Calculations on ordered InP0.5Sb0.5 [P3m1] with GGA-PBEsol (remark: doubtful: the k-mesh, or the interpolation on it, may be too coarse) yield an electronic DOS in a window of about ±0.2 eV centered on the Fermi energy of 0.061 states/eV per atom. With r²SCAN, we obtain for SnInAg7Au [Pm] (uniaxial strain ∥ [001]: +1.6%) an electronic DOS in a window of about ±0.2 eV centered on the Fermi energy of 0.294 states/eV per atom, a ΔE vs. the undeformed cell of 0.681 meV per atom and a uniaxial tensile stress (negative in compression) of 0.725 GPa. With GGA-PBE, we obtain for K [Im-3m] an electronic DOS in a window of about ±0.2 eV centered on the Fermi energy of 0.744 states/eV per atom, an average v_F of 8.272 10⁵ m/s, an arithmetic mean of the Voigt and Reuss shear moduli of 1.28 GPa, an isotropic Young's modulus in the Voigt–Reuss–Hill (VRH) scheme of 3.46 GPa and an elastic constant C44 of 2.85 GPa. In experiments on it, the shear modulus is 1.3 GPa (bcc), the Young's modulus is 3.53 GPa (bcc, 90 K) and the C44 is 1.88 GPa (cubic, single crystal, 295 K). With DFT-LDA, we obtain for AlIn2P2As [P-3m1] an electronic DOS in a window of about ±0.2 eV centered on the Fermi energy of 0.435 states/eV per atom. Calculations on ZnPbAsI [Pmm2] with PBE+D3(BJ) yield an electronic DOS in a window of about ±0.2 eV centered on the Fermi energy of 0.345 states/eV per atom and an average v_F of 3.859 10⁵ m/s. With PW91, we obtain for ordered Ga0.5In0.5N [P4/mmm] (remark: doubtful: the average over energy may be far from the value at the Fermi level itself, and can even change the other way) an electronic DOS in a window of about ±0.2 eV centered on the Fermi energy of 0.123 states/eV per atom. Calculations on ordered PtGe0.5Si0.5 [Pmc21] with GGA-PBE yield an electronic DOS in a window of about ±0.2 eV centered on the Fermi energy of 0.251 states/eV per atom. With GGA-PBEsol, we obtain for Cd2Pt [Fm-3m] an electronic DOS in a window of about ±0.2 eV centered on the Fermi energy of 0.309 states/eV per atom, an average v_F of 10.52 10⁵ m/s, an arithmetic mean of the Voigt and Reuss shear moduli of 15.70 GPa, an isotropic Young's modulus in the Voigt–Reuss–Hill (VRH) scheme of 44.72 GPa, an elastic constant C11 of 118.8 GPa and an elastic constant C12 of 88.05 GPa. Calculations on Zn3P2 [Pn-3m] (external pressure of 12 GPa) with PBE+D3(BJ) yield an electronic DOS in a window of about ±0.2 eV centered on the Fermi energy of 0.107 states/eV per atom. Calculations on In4S3Te3 [C2/m] with PBE+D3(BJ) yield an electronic DOS in a window of about ±0.2 eV centered on the Fermi energy of 0.214 states/eV per atom. Calculations on In4P3N [P-43m] (biaxially strained by +0.8% in the (001) plane) with GGA-PBE (remark: doubtful) yield an electronic DOS in a window of about ±0.2 eV centered on the Fermi energy of 0.032 states/eV per atom. Calculations on GeSi3C3Sn [R3m] with GGA-PBE yield an electronic DOS in a window of about ±0.2 eV centered on the Fermi energy of 0.137 states/eV per atom. With r²SCAN, we obtain for TiTaSi2 [Cmmm] an electronic DOS in a window of about ±0.2 eV centered on the Fermi energy of 0.482 states/eV per atom. With DFT-LDA, we obtain for HgSiNP [P-6m2] an electronic DOS in a window of about ±0.2 eV centered on the Fermi energy of 0.900 states/eV per atom. With BLYP, we obtain for Al4Ni3Co [R3] an electronic DOS in a window of about ±0.2 eV centered on the Fermi energy of 0.646 states/eV per atom. With PBE+D3(BJ), we obtain for an isolated sheet of HgAgI2 an electronic DOS in a window of about ±0.2 eV centered on the Fermi energy of 0.332 states/eV per atom. Calculations on BiCuOTe [P4/nmm] with optB88-vdW yield an electronic DOS in a window of about ±0.2 eV centered on the Fermi energy of 0.078 states/eV per atom. With r²SCAN, we obtain for Ni2PtTiSi4 [Pm] an electronic DOS in a window of about ±0.2 eV centered on the Fermi energy of 0.416 states/eV per atom. With DFT-LDA, we obtain for PtLu2Li [Fm-3m] (+1.6% strain along the [001] axis, no transverse cell relaxation) an electronic DOS in a window of about ±0.2 eV centered on the Fermi energy of 0.716 states/eV per atom and an average v_F of 3.148 10⁵ m/s. With GGA-PBE, we obtain for Si3C2Ge [I-4m2] an electronic DOS in a window of about ±0.2 eV centered on the Fermi energy of 0.201 states/eV per atom. Calculations on NiCo2Fe [P4/mmm] (uniaxial strain ∥ [100]: -1%) with RPBE yield an electronic DOS in a window of about ±0.2 eV centered on the Fermi energy of 0.850 states/eV per atom, a spin polarisation of the electronic states near the Fermi level of -58.04 % and a maximum spin magnetic moment on a single atom of 2.536 μB. With GGA-PBEsol, we obtain for Ga-I (biaxially strained by +2.4% in the (100) plane) an electronic DOS in a window of about ±0.2 eV centered on the Fermi energy of 0.202 states/eV per atom, a ΔE vs. the undeformed cell of 5.880 meV per atom and an average in-plane normal stress (+ tensile, − compressive) of 1.838 GPa. With GGA-PBEsol, we obtain for HfSi4C3Ge2 [I-4m2] (uniaxial strain ∥ [001]: -3%) an electronic DOS in a window of about ±0.2 eV centered on the Fermi energy of 0.279 states/eV per atom and a uniaxial tensile stress (negative in compression) of -3.482 GPa. Calculations on W4BTe [I-4m2] with GGA-PBE yield an electronic DOS in a window of about ±0.2 eV centered on the Fermi energy of 1.066 states/eV per atom.